First-principles data

[AM05] Co1 Ge2 Mn2 Zn1 (space group P-6m2, no. 187): average DOS within approximately ±0.2 eV of the Fermi level = 0.600 states/eV per atom, spin polarization around the Fermi energy = -4.55 %, max. atomic spin moment ms = 2.577 μ_B
[PBE+U] F6 Fe2 K1 (space group C2/c, no. 15): E_form = -2.76 eV/atom
[rSCAN] Mn1 Se1 (space group P63/mmc, no. 194), +1% biaxial strain parallel to (10-10): net magnetization = 0.00 Bohr magnetons per atom
[r2SCAN] Au2 Fe1 S4 Si1, 2D slab: CBM depth below vacuum = 4.45 eV